{"compound": "rhombohedral Cs6OBr4", "space_group": "R-3c, No. 167", "method": "r²SCAN", "volumetric mass density [g/cm3]": 3.921, "average nearest-neighbour interatomic distance [angstrom]": 3.174, "cell parameter a [angstrom]": 13.77, "unit cell dimension c [angstrom]": 17.54, "average distance from the Cs site to the atoms in its nearest-neighbour shell [angstrom]": 2.891}
{"compound": "cubic perovskite ZrBaO3", "method": "GGA-PBE", "volumetric mass density [g/cm3]": 6.072, "average nearest-neighbour interatomic distance [angstrom]": 2.290, "cell parameter a [angstrom]": 4.229, "⟨d⟩ from the Ba site to its 4 NNs [angstrom]": 2.990, "observed": "density 6.26 g/cm³ (cubic, theoretical density), a = 4.195 Å (cubic perovskite, powder, undoped, XRD Rietveld refinement)"}
{"compound": "orthorhombic GePb8C", "space_group": "Imm2, No. 44", "method": "GGA-PBE", "volumetric mass density [g/cm3]": 8.074, "average nearest-neighbour interatomic distance [angstrom]": 2.808, "cell parameter a [angstrom]": 4.189, "b lattice parameter [angstrom]": 4.644, "unit cell dimension c [angstrom]": 36.84, "⟨d⟩ from the Pb site to its 4 NNs [angstrom]": 2.967}
{"compound": "La2NiZnS6", "space_group": "R-3", "method": "GGA-PBE", "volumetric mass density [g/cm3]": 4.927, "average nearest-neighbour interatomic distance [angstrom]": 2.447, "cell parameter a [angstrom]": 6.916, "unit cell dimension c [angstrom]": 14.51, "⟨d⟩ from the S site to its 2 NNs [angstrom]": 2.407}